Computed values

the gas-phase reaction InCl3 + HF → InFCl2 + HCl
functional: transition-state theory on ωB97M-V
remark: not checked against measurements; the saddle lies below the separated products; the barrier from the reactants' complex may be much higher
log10 of the pseudo-first-order rate constant in s⁻¹ at 100 Pa of co-reactant and 200 °C: 1.7
log10 of the pseudo-first-order rate constant in s⁻¹ at 100 Pa of co-reactant and 300 °C: 2.6
log10 of the pseudo-first-order rate constant in s⁻¹ at 100 Pa of co-reactant and 400 °C: 2.7